* dissociative attachment process e + SiFCl → F⁻ + SiCl in the gas phase: B2GP-PLYP-D3(BJ)//ωB97X-D3(BJ) (remark: not checked against measurements) thermochemical threshold energy at 0 K 2.92 eV
* reaction Fe(C₂H₄)(CO)₃(g) + e⁻ → Fe(CO)₃(g) + C₂H₄⁺(g) + 2e⁻: r²SCAN-D4//ωB97X-D3(BJ) (remark: not checked against measurements; a ground state's spin is unsure) thermochemical threshold energy at 0 K 11.48 eV
* GeF₃ + I⁺ + 2e⁻ channel in the electron ionization of gas-phase GeF₃I: B2GP-PLYP-D3(BJ)//ωB97X-D3(BJ) (remark: not checked against measurements) thermochemical threshold energy at 0 K 13.04 eV
* dissociative (e,2e) reaction of gas-phase Si(CF₃)Cl leading to atomic Cl and rearranged Si(CF₃)⁺: PBE0-D3(BJ)//ωB97X-D3(BJ) (remark: not checked against measurements) thermochemical threshold energy at 0 K 11.22 eV
* the gas-phase ion-pair formation e⁻ + Ni(EtCp)2 → Ni(EtCp)⁺ + EtCp⁻ + e⁻: PBE0-D3(BJ)//ωB97X-D3(BJ) (remark: not checked against measurements; a ground state's spin is unsure) thermochemical threshold energy at 0 K 8.42 eV
* gas-phase dissociative ionization e⁻ + GeCl2(PMe3) → GeCl2 + PMe3⁺ + 2 e⁻: ωB97M-V//ωB97X-D3(BJ) (remark: not checked against measurements) thermochemical threshold energy at 0 K 8.86 eV
* H⁻ + InH₂(C₂H₄)⁺ ion-pair channel of gas-phase InH₃(C₂H₄) under electron impact: PBE0-D3(BJ)//ωB97X-D3(BJ) (remark: not checked against measurements) thermochemical threshold energy at 0 K 8.41 eV
* gas-phase dissociative ionization e⁻ + WOCl4(OMe2) → WCl4(OMe2) + O⁺ + 2 e⁻: ωB97M-V//ωB97X-D3(BJ) (remark: not checked against measurements) thermochemical threshold energy at 0 K 19.47 eV
* the gas-phase dissociative electron attachment e⁻ + AsH2(NHtBu) → AsH2 + NHtBu⁻: B2GP-PLYP-D3(BJ)//ωB97X-D3(BJ) (remark: not checked against measurements) thermochemical threshold energy at 0 K 1.79 eV
* gas-phase dissociative ionization e⁻ + Zr(NMe2)2(OH)2 → Zr(NMe2)(OH)2 + NMe2⁺ + 2 e⁻: PBE0-D3(BJ)//ωB97X-D3(BJ) (remark: not checked against measurements; a ground state's spin is unsure; the ion is taken intact, though it has a lower isomer) thermochemical threshold energy at 0 K 12.21 eV
* the gas-phase dissociative electron attachment e⁻ + Htfac → CH3C(O)CHCCF3 + OH⁻, parent molecule: trifluoroacetylacetone (enol): r²SCAN-D4//ωB97X-D3(BJ) (remark: not checked against measurements) thermochemical threshold energy at 0 K 3.42 eV
* O⁻ + AlF⁺ ion-pair channel of gas-phase AlOF under electron impact: B2GP-PLYP-D3(BJ)//ωB97X-D3(BJ) (remark: not checked against measurements) thermochemical threshold energy at 0 K 12.38 eV
* dissociative attachment process e + COI₂ → O⁻ + CI₂ in the gas phase: PBE0-D3(BJ)//ωB97X-D3(BJ) (remark: not checked against measurements) thermochemical threshold energy at 0 K 6.03 eV
* gas-phase negative ion formation via e⁻ + IrOBr → IrO⁻ + Br: CCSD(T)//ωB97X-D3(BJ) (remark: not checked against measurements; some of this molecule's thresholds have a large triples correction; spin-contaminated) thermochemical threshold energy at 0 K 1.51 eV
* the gas-phase dissociative electron attachment e⁻ + SnEt2Cl → SnEt2 + Cl⁻: B2GP-PLYP-D3(BJ)//ωB97X-D3(BJ) (remark: not checked against measurements) thermochemical threshold energy at 0 K -0.48 eV
* gas-phase ion-pair formation e⁻ + W(iPr)F5 → W(iPr)F4⁺ + F⁻ + e⁻: r²SCAN-D4//ωB97X-D3(BJ) (remark: not checked against measurements) thermochemical threshold energy at 0 K 9.04 eV